Calculated properties

Formula & Case & Functional & Remark & ¹⁷O C_Q [MHz] & Asymmetry parameter η of the electric field gradient tensor \\
\hline
a-InGaZnO$_4$ at a low density of 5.24 g/cm³ & O atom (bonded to 1 In, 1 Ga and 1 Zn; 3.73 Å from the defect) at an O vacancy (charge +2; the missing O was bonded to 2 Ga and 1 Zn; nearest metals Ga at 2.2 Å, Zn at 2.3 Å, Ga at 2.6 Å, Zn at 3.0 Å and Ga at 3.3 Å) & r²SCAN & such values missed their lab check; a learned potential made the glass; the structure isn't a minimum in HSE06; includes a lasting rearrangement of the glass & 5.43 & 0.47 \\